Computed values

With HSE06-D3(BJ)//r²SCAN+rVV10, we obtain for the reaction Al(CH3)3(g) + H* → Al(CH3)2* + CH4(g) (exchange with a surface group; the two bonds swap partners) at a surface Si atom on hydrogen-terminated 4H-SiC(11-20) surface (1.07 nm² surface cell) (remark: not checked against measurements) an adsorption energy before reaction (negative if bound) of -0.77 eV, a reaction energy (from the separated reactants to the separated products) of -0.38 eV, a reaction energy (from the separated reactants to the adsorbed products, before desorption) of -0.58 eV and a desorption energy of the gaseous product of 0.20 eV.
Calculations on an H atom (neighbours Zn at 1.64 Å (which has 3 O), In at 1.95 Å (5 O); nearest O at 2.35 and 2.77 Å) at an O vacancy with one H 2.6 Å away (charge -1; as H on metal; the missing O was bonded to 3 In and 1 Zn; the metals nearest to the vacant site are Ga at 1.7 Å, In at 1.7 Å, In at 2.5 Å, In at 2.9 Å and Zn at 3.2 Å) in amorphous In-Ga-Zn oxide (In:Ga:Zn = 4:1:1) with DFT (r2SCAN) (remark: such values missed their lab check, which had only other elements; a learned potential made the glass; metals trap two of the electrons, and in HSE06 such forms are almost never as stable as charge +1) yield a quadrupole coupling C_Q of ²H of 0.068 MHz and a field-gradient asymmetry η of 0.18.
With DFT (r2SCAN), we obtain for an O atom (bonded to 3 In; 2.97 Å from the defect) at interstitial H (charge -1; as H on metal; nearest metals In at 1.8 Å, In at 2.7 Å, Zn at 2.9 Å, In at 2.9 Å and Zn at 3.5 Å) in amorphous In-Zn oxide (In:Zn = 1:1) (remark: not checked against measurements; a learned potential made the glass; the structure isn't a minimum in HSE06; usually not the lowest form at this charge; without the cell's charged background, about 0.2 eV higher per unit of positive charge; with the core hole its sign may differ) an initial-state O 1s binding-energy shift (relative to its element's mean in the defect-free film) of -0.43 eV and an initial-state O 1s binding-energy shift (relative to the same atom without the defect) of -0.36 eV.
Calculations on the reaction TiCp2* → Ti(Cp)* + (Cp)* on Si/Ti-terminated C54-TiSi2(131) (axes a < b < c) with r²SCAN+rVV10//rev-vdW-DF2 (remark: this method puts whole depositions too far uphill; an adsorbate's ring lies on the surface, and has nearly left its metal) yield a reaction energy (each species adsorbed separately) of -0.23 eV.
Calculations on OH on the clean SrO-terminated tetragonal SrTiO₃(001) surface (intact molecule, surface coverage 0.83 nm^-2) with rev-vdW-DF2//r²SCAN+rVV10 (remark: not checked against measurements; the real surface's reconstruction is left out) yield an adsorption energy (negative if bound) of -1.98 eV.
Calculations on an H atom (neighbours In at 1.77 Å (which has 5 O), In at 1.89 Å (5 O); nearest O at 2.64 and 2.66 Å) at interstitial H (charge -1; as H on metal; nearest metals In at 1.8 Å, In at 1.9 Å, In at 3.0 Å, In at 3.5 Å and Zn at 3.6 Å) in amorphous indium zinc oxide with an atomic In:Zn ratio of 5:1 with LAK on r²SCAN geometries (remark: such values missed their lab check, which had only other elements; a learned potential made the glass; usually not the lowest form at this charge) yield a quadrupole coupling C_Q of ²H of 0.089 MHz and a field-gradient asymmetry η of 0.10.
Calculations on a Si atom (in SiH; bonded to H, and to 3 Pd of the surface) of the adsorbed product of the step SiH4 → SiH3* + H* on pristine Pd(111) (0.95 nm⁻² coverage) with RPBE ΔSCF on r²SCAN+rVV10 geometries (remark: its lab check passed, but had no case like this; the product may have lower forms) yield a core-level Si 2p3/2 binding energy (from the Fermi level, calibrated to one measured line) of 99.89 eV.
Calculations on an In atom (bonded to 5 O; 3.57 Å from the defect) at an O vacancy (charge +2; the missing O was bonded to 1 In and 3 Zn; nearest metals Zn at 2.3 Å, In at 2.4 Å, Zn at 2.8 Å, Zn at 2.9 Å and Zn at 3.0 Å) in amorphous In-Zn oxide (In:Zn = 1:2) with DFT (r2SCAN) (remark: not checked against measurements; a learned potential made the glass; without the cell's charged background, about 0.2 eV higher per unit of positive charge; with the core hole its sign may differ) yield an initial-state In 1s binding-energy shift (relative to its element's mean in the defect-free film) of 0.10 eV and an initial-state In 1s binding-energy shift (relative to the same atom without the defect) of 0.15 eV.
With r²SCAN-D4//ωB97X-D3(BJ), we obtain for the gas-phase ion-pair formation e⁻ + PMe2(tBu) → PMe(tBu)⁺ + CH3⁻ + e⁻ (remark: not checked against measurements) a thermochemical threshold energy at 0 K of 10.28 eV.
Calculations on the reaction Co(tmeda)Cl2* + SiCl3* → Co(tmeda)Cl* + SiCl4* on Co/Si-terminated CoSi2(110) (tmeda: tetramethylethylenediamine) with harmonic transition-state theory on RPBE//rev-vdW-DF2 (remark: a lower minimum lies just before the saddle; only an estimate, as no saddle converged; further bonds break past the saddle) yield a log10 of the forward rate constant in s⁻¹ (200 °C, per site at unit coverages) of 11.5, a log10 of the forward rate constant in s⁻¹ (300 °C, per site at unit coverages) of 11.8 and a log10 of the forward rate constant in s⁻¹ (400 °C, per site at unit coverages) of 12.0.
Calculations on an Ar interstitial (Arᵢ) in rhombohedral aluminium fluoride with hybrid DFT (HSE06) (remark: a lower state may be missing; the carriers may be the host's own; a charge may not be stable; the host's gap may be too narrow; this method missed its lab check) yield a transition level above valence band (+1/0) of 1.16 eV and a transition level below conduction band (+1/0) of 9.39 eV.
Calculations on a rutile TiO₂/SnO₂ (100) superlattice (periodic 7/1 stack of cation planes, vanishing stress tensor, sp. gr. P2/m) with DD-PBE0 on r²SCAN+rVV10 geometries (remark: not checked against measurements; the rutile cell can't hold a distortion that may lower it) yield a calculated band gap of 3.10 eV.
With r²SCAN+rVV10, we obtain for a 2-atom Ru cluster on Ge(100)-(2×1), with one H on each dimer atom (lowest form found, including any reaction with the surface) (remark: this method missed its lab check; an atom lies within the surface; it reacts with the surface, and a lower structure may well be missing) a binding energy per atom against isolated adatoms (positive if bound) of 0.34 eV.
With r²SCAN+rVV10, we obtain for the reaction O-H* + MgCp2 → O-Mg(C5H5)* + CpH (first ligand exchange) on hydroxylated anatase TiO₂(001) with 4.7 terminal OH/nm² (surface cell area 1.28 nm²) (remark: this method missed its lab check on barriers; the path ends above the lowest product, and the step's own rise may be far lower) an overall barrier (largest rise from any state to a later one, desorption included) of 0.48 eV.
With rev-vdW-DF2//r²SCAN+rVV10, we obtain for the reaction O-SiH2(NMe2)* + NH3 → O-SiH2(NH2)* + HNMe2 (co-reactant's ligand exchange; following O-H* + SiH2(NMe2)2 → O-SiH2(NMe2)* + HNMe2; the grafted Si is bonded to one O of the surface) on hydroxylated α-cristobalite SiO₂(101) (single silanols, 4.9 OH/nm²) (1.63 nm² surface cell) (remark: r2SCAN+rVV10 missed its lab check on barriers; a higher saddle may lie on the way) an activation barrier (from the adsorbed state) of 0.72 eV, a transition-state energy (relative to the separated reactants) of 0.09 eV, a reverse barrier (from the adsorbed products) of 0.39 eV and an overall barrier (largest rise from any state to a later one, desorption included) of 0.78 eV.
Calculations on an O vacancy complexed with 2 H near the Al₂O₃/As-terminated In₀.₅Ga₀.₅As(001) heterointerface (depth 1.0 Å into a-Al₂O₃ above interface 1, the upper In₀.₅Ga₀.₅As(001) face with As termination) with HISS (remark: one site in one model; includes a wider rearrangement of the stack; not checked against measurements) yield a passivation reaction energy (negative if exothermic) exchanging atoms with H2 molecules (Fermi level at mid-gap of In0.5Ga0.5As) of 0.04 eV.